We ran HSE on the vacancy–P complex (V(Si)–P(Si)) in 4H-silicon carbide (4H polytype, charge -2, spin 1/2, on the hexagonal site of Si and the quasi-cubic site of Si, about C1 symmetry, nucleus: P with 4 C at 1.70 to 1.85 Å, part of the defect, 3.73 Å from the atom with the most spin) and found that its net spin on the atom (in its Voronoi cell) is -0.001 electrons. When a 6-atom Pt cluster on monolayer MoS2 (lowest form found, unreacted with the surface) is calculated with r2SCAN+rVV10 (remark: this method missed its lab check), the binding energy per atom against isolated adatoms (positive if bound) is 1.08 eV, the energy to detach one atom as an isolated adatom is 1.65 eV, the energy per atom relative to the bulk metal is 1.92 eV, the binding energy per atom against free atoms (positive if bound) is 4.19 eV, the energy to split into adsorbed clusters of 4 and 2 atoms is 2.49 eV and the energy to split into adsorbed clusters of 3 and 3 atoms is 3.19 eV. We ran RPBE//rev-vdW-DF2 on the H-transfer step from adsorbed CH3CH(C)NCHCNCCH2 to the Ni(111) surface, CH3CH(C)NCHCNCCH2* → CH3CH(C)NCHCNCCH* + H* (remark: not checked against measurements) and found that its reaction energy (each species adsorbed separately) is -0.18 eV. When the (3 3 -1)-oriented surface of ruthenium aluminide (RuAl) [Pm-3m, No. 221] (unreconstructed stepped surface with (110) terraces, edge termination favoured by PBEsol at midpoint chemical potentials, minimum coordination number 7 (on Al), Al-enriched by 0.5 atoms per period vs. bulk and terraces) is calculated with RPBE on rescaled PBEsol geometries (remark: not checked against measurements), the work function is 4.51 eV. When an In atom (bonded to 6 O; 3.13 Å from the defect) at interstitial H (charge -1; as a hydroxyl; nearest metals Ga at 2.3 Å, Zn at 2.5 Å, Zn at 2.6 Å, In at 3.0 Å and Zn at 3.1 Å) in amorphous InGaZnO4 quenched at 3 K/ps is calculated with LAK on r2SCAN geometries (remark: such values missed their lab check, which had only other elements; a learned potential made the glass; it may ionize in a larger cell; metals trap two of the electrons, and in HSE06 such forms are almost never as stable as charge +1), the quadrupole coupling C_Q of ¹¹⁵In is 164 MHz. We ran B2GP-PLYP-D3(BJ)//ωB97X-D3(BJ) on the O-loss channel forming RhBr⁻ in DEA to gaseous RhOBr (remark: not checked against measurements) and found that its thermochemical threshold energy at 0 K is 2.37 eV. We ran a collision-limit estimate on CCSD(T)//PBE0-D3(BJ) on the gas-phase reaction TeMe(NHtBu) → TeMe + NHtBu (remark: not checked against measurements; spin-orbit coupling is treated only roughly) and found that its log10 of an upper bound on the high-pressure rate constant in s⁻¹ (200 °C) is -3.6, its log10 of an upper bound on the high-pressure rate constant in s⁻¹ (300 °C) is 0.3 and its log10 of an upper bound on the high-pressure rate constant in s⁻¹ (400 °C) is 3.1. We ran transition-state theory on rev-vdW-DF2//r2SCAN+rVV10 on the reaction Hf(MeCp)2Me(OMe) → Hf(MeCp)2(OMe)* + Me* (Hf(MeCp)2Me(OMe) = methoxo(methyl)bis(methylcyclopentadienyl)hafnium) at a full inhibitor layer of bis(dimethylamino)dimethylsilane (bound by SiMe2(NMe2)2 → SiC6H17N2* + ½ H2; 1.9 per nm²) on bare Ru(0001) (1.57 nm² cell, gas at 10 Pa) (remark: not checked against measurements; a product has no bond to the surface, and might desorb; an unconfirmed saddle; the inhibitors move aside, over an unknown barrier; the product can fall back, so it assumes a further step that takes 1 s; with estimated vibrations) and found that its log10 of the net rate per site in s⁻¹, ignoring competing reactions (150 °C) is -21.1, its log10 of the net rate per site in s⁻¹, ignoring competing reactions (250 °C) is -20.5 and its log10 of the net rate per site in s⁻¹, ignoring competing reactions (350 °C) is -20.0.